Relaxed structures from a DFT study of the aqueous cleavage of the Si-C bond of Si(OH)2-CH2 in the ring Si(OH)2CH2(SiH2CH2) (a cluster model of SiC or SiCO) by HF2⁻; 3 further explicit waters

They can include metastable forms and fragments. Learned potentials proposed many of the starting structures.

The reactants' complex (2 C, 2 F, 15 H, 5 O and 2 Si atoms, charge -1, singlet), relaxed in B3LYP-D4 in a continuum of water:
26
pbc="F F F"
O -0.298 -0.991 -1.441
Si -0.28 -1.39 0.158
O -1.488 -0.673 1.012
C -0.316 -3.254 0.373
Si 1.4 -3.11 1.178
C 1.426 -1.223 0.958
F -2.801 3.192 -0.412
F -1.756 2.944 -2.428
O -1.269 1.964 1.441
O 1.305 2.242 0.424
O 0.419 1.547 -2.086
H -0.027 -0.073 -1.703
H -1.429 0.312 1.178
H -1.105 -3.632 1.042
H -0.335 -3.832 -0.564
H 1.437 -3.552 2.596
H 2.473 -3.818 0.431
H 1.451 -0.655 1.901
H 2.224 -0.854 0.295
H -2.298 3.075 -1.401
H 1.069 2.005 -0.506
H -1.839 2.429 0.786
H 1.779 1.466 0.759
H -0.346 2.127 1.133
H -0.393 2.094 -2.267
H 0.998 1.66 -2.855

The products' complex (2 C, 2 F, 15 H, 5 O and 2 Si atoms, charge -1, singlet), relaxed in B3LYP-D4 in a continuum of water:
26
pbc="F F F"
O -0.178 1.989 -0.378
Si 0.54 1.275 -1.646
O 1.707 0.217 -1.229
C -0.696 0.479 -2.755
Si -1.969 -0.61 -1.897
C -1.197 -1.728 -0.612
F 0.889 2.127 1.889
F 1.283 2.454 -2.503
O 1.03 -1.788 2.426
O -0.612 0.326 3.01
O 2.595 0.237 1.271
H 0.269 2.075 0.529
H -0.746 -1.131 0.196
H -0.146 -0.136 -3.489
H -1.233 1.256 -3.327
H -2.676 -1.43 -2.921
H -2.995 0.257 -1.254
H -0.405 -2.351 -1.06
H -1.952 -2.395 -0.166
H 2.082 0.213 -0.298
H 0.375 -1.087 2.676
H 0.602 -2.277 1.706
H -0.695 0.523 3.955
H -0.058 1.066 2.632
H 2.025 0.992 1.578
H 2.161 -0.553 1.667

An intermediate (2 C, 2 F, 15 H, 5 O and 2 Si atoms, charge -1, singlet), relaxed in B3LYP-D4 in a continuum of water:
26
pbc="F F F"
O 0.429 -0.858 -1.681
Si -0.048 0.614 -0.973
O -0.254 -0.318 0.594
C -1.76 1.437 -0.9
Si -0.844 2.913 -0.124
C 0.84 2.028 -0.065
F 0.294 1.385 -2.541
F -1.064 0.594 2.648
O 2.088 -1.323 1.621
O -1.286 -2.928 0.409
O 1.346 -3.124 -0.451
H 0.652 -0.753 -2.617
H -0.717 -1.181 0.5
H -2.494 0.969 -0.227
H -2.236 1.674 -1.862
H -1.364 3.338 1.203
H -0.833 4.109 -1.011
H 1.191 1.811 0.954
H 1.628 2.552 -0.625
H -0.714 0.219 1.741
H 2.824 -0.756 1.346
H 1.278 -0.878 1.266
H -0.367 -3.193 0.164
H -1.427 -3.293 1.295
H 1.066 -2.341 -0.986
H 1.772 -2.697 0.323
